{"compound": "ordered Cs0.5Rb0.5BrI2", "space_group": "R-3m, #166", "method": "DFT-LDA", "energy of formation [eV per atom]": -1.44}
{"compound": "Ga4GeSb2Se", "space_group": "I-42m, #121", "method": "PET-MAD-S 1.6 (machine-learned potential)", "volume [Å³ per atom]": 26.4}
{"compound": "Ca2ZrTiO6", "space_group": "P4/mmm", "method": "MACE-MPA-0+D3(BJ) (machine-learned potential)", "volume [Å³ per atom]": 12.9}
{"compound": "Nb5Mo3", "space_group": "P4/mmm, #123", "system": "-0.8% [001] uniaxial strain", "method": "r2SCAN meta-GGA", "density of states within about 0.2 eV of the Fermi level [states/eV per atom]": 0.811, "energy relative to the unstrained cell [meV/atom]": 1.110, "uniaxial stress, positive in tension [GPa]": -2.284}
{"compound": "Sb2STe2", "space_group": "P2/m, #10", "system": "-2% [010] uniaxial strain", "method": "B3PW91", "onset of strong absorption (10 per μm) [eV]": 1.402, "reflectance at 589 nm [%]": 60.30, "refractive index at 589 nm": 6.297, "extinction coefficient at 589 nm": 3.194, "refractive index at 193 nm": 1.038, "extinction coefficient at 193 nm": 1.834}
{"compound": "Mn6CO2", "space_group": "P-31m, #162", "system": "under 10 GPa", "method": "r2SCAN meta-GGA", "remark": "doubtful", "shear modulus (Hill average) [GPa]": 59.91, "Young's modulus (Hill average) [GPa]": 160.0, "elastic constant C11 [GPa]": 273.1, "elastic constant C12 [GPa]": 133.3, "elastic constant C13 [GPa]": 110.8, "elastic constant C33 [GPa]": 219.8}
{"compound": "Ti3MoCo2Si3", "space_group": "Amm2", "method": "HSE06 hybrid DFT", "volume [Å³ per atom]": 13.3}
{"compound": "Ag4In3Sb", "space_group": "Cmmm, #65", "method": "DFT (PBEsol)", "volume [Å³ per atom]": 22.1}
{"compound": "Cd5Zn2Se7", "space_group": "R3m, #160", "system": "biaxially strained by +0.5% in the (0001) plane", "method": "r2SCAN meta-GGA", "hole mass (harmonic mean over directions) [m_e]": 0.277, "energy relative to the unstrained cell [meV/atom]": 0.273, "mean in-plane stress, positive in tension [GPa]": 0.455}
{"compound": "In5Ga2As7", "space_group": "R3m, #160", "method": "r2SCAN meta-GGA", "shear modulus (Hill average) [GPa]": 31.10, "Young's modulus (Hill average) [GPa]": 79.50, "elastic constant C11 [GPa]": 105.5, "elastic constant C12 [GPa]": 38.77, "elastic constant C13 [GPa]": 32.90, "elastic constant C33 [GPa]": 117.5}
{"compound": "Zr2Ni3Si4", "space_group": "P-3m1, #164", "method": "r2SCAN meta-GGA", "remark": "doubtful: the average over energy may be far from the value at the Fermi level itself, and can even change the other way", "density of states within about 0.2 eV of the Fermi level [states/eV per atom]": 0.379}
{"compound": "ZrSnTe4", "space_group": "Cmc21", "system": "+0.75% uniaxial strain along [010]", "method": "HSE06+D3", "longest distance from Te to its first shell of neighbours [Å]": 3.073}
{"compound": "ordered Ga0.25Al0.75Sb0.25P0.25As0.5", "space_group": "Imm2, #44", "system": "ordered Imm2 structure with 50% unlike-atom pairs", "method": "PET-MAD-S 1.6+D3(BJ) (machine-learned potential)", "energy relative to the Amm2 order [meV/atom]": 19.02}
{"compound": "ordered PbS0.2Te0.8", "space_group": "R-3m, #166", "system": "biaxially strained by +2.25% in the (11-20) plane", "method": "HSE06 hybrid DFT", "calculated band gap [eV]": 0.93}
{"compound": "Fe2PdCo6", "space_group": "C2/m", "method": "r2SCAN meta-GGA", "net moment [μB per atom]": 1.90}
{"compound": "MnFeAu4Ga2", "space_group": "P4/mmm, #123", "method": "HISS", "calculated band gap [eV]": 0.00}